Simulation summary

Calculations on orthorhombic CuTi₄C₂ in Cmcm, orthorhombic with r²SCAN yield a number of 3d electrons per titanium atom in filled states of 2.8, a DOS-weighted average of E − E_F over occupied Ti 3d states of -2.05 eV, a number of 3d electrons per copper atom in filled states of 9.6, a DOS-weighted average of E − E_F over occupied Cu 3d states of -3.63 eV, a number of 2p electrons per carbon atom in filled states of 3.4 and a DOS-weighted average of E − E_F over occupied C 2p states of -3.16 eV.
With r2SCAN+rVV10, we obtain for C16H11CdIN2O in P-1 a number of 2p electrons per nitrogen atom in filled states of 3.5, a centre of gravity of the occupied N 2p states with respect to the top of the valence band of -4.96 eV, a number of 1s electrons per hydrogen atom in filled states of 0.7, a centre of gravity of the occupied H 1s states with respect to the top of the valence band of -6.49 eV, a number of 4d electrons per cadmium atom in filled states of 10 and a centre of gravity of the occupied Cd 4d states with respect to the top of the valence band of -7.53 eV.
With r²SCAN, we obtain for orthorhombic SnCo₂Zr₂ in Cmmm, orthorhombic a number of 5p electrons per tin atom in filled states of 3.0 and a DOS-weighted average of E − E_F over occupied Sn 5p states of -3.00 eV.
Calculations on Fe4GaSb12 in Im-3 with r²SCAN yield a number of 3d electrons per iron atom in filled states of 7.0, a DOS-weighted average of E − E_F over occupied Fe 3d states of -1.95 eV, a number of 4s electrons per gallium atom in filled states of 1.8, a DOS-weighted average of E − E_F over occupied Ga 4s states of -4.98 eV, a number of 4p electrons per gallium atom in filled states of 1.3 and a number of 5s electrons per antimony atom in filled states of 1.7.
With r²SCAN, we obtain for orthorhombic KMoO₆P in Fddd, orthorhombic a number of 3p electrons per potassium atom in filled states of 6.0, a centre of gravity of the occupied K 3p states with respect to the top of the valence band of -11.06 eV, a number of 4d electrons per molybdenum atom in filled states of 3.4, a centre of gravity of the occupied Mo 4d states with respect to the top of the valence band of -4.00 eV, a number of 3p electrons per phosphorus atom in filled states of 1.0 and a centre of gravity of the occupied P 3p states with respect to the top of the valence band of -5.01 eV.
With r²SCAN, we obtain for hexagonal PrCoC₆N₆ in P6₃/mmc, hexagonal a number of 5d electrons per praseodymium atom in filled states of 1.2, a centre of gravity of the occupied Pr 5d states with respect to the top of the valence band of -3.29 eV, a number of 3d electrons per cobalt atom in filled states of 7.6, a centre of gravity of the occupied Co 3d states with respect to the top of the valence band of -1.61 eV, a number of 2p electrons per carbon atom in filled states of 2.4 and a centre of gravity of the occupied C 2p states with respect to the top of the valence band of -2.69 eV.
With r²SCAN, we obtain for orthorhombic FeV₁₂Si₃ in Pmmm, orthorhombic a number of 3d electrons per vanadium atom in filled states of 4.0, a DOS-weighted average of E − E_F over occupied V 3d states of -1.67 eV, a number of 3d electrons per iron atom in filled states of 6.8, a DOS-weighted average of E − E_F over occupied Fe 3d states of -2.32 eV, a number of 3p electrons per silicon atom in filled states of 3.2 and a DOS-weighted average of E − E_F over occupied Si 3p states of -3.66 eV.
With r²SCAN, we obtain for orthorhombic Ga₂RuCa₂ in Immm, orthorhombic a number of 4d electrons per ruthenium atom in filled states of 7.7, a DOS-weighted average of E − E_F over occupied Ru 4d states of -1.64 eV, a number of 4s electrons per gallium atom in filled states of 1.4, a DOS-weighted average of E − E_F over occupied Ga 4s states of -6.30 eV, a number of 4p electrons per gallium atom in filled states of 2.5 and a DOS-weighted average of E − E_F over occupied Ga 4p states of -2.19 eV.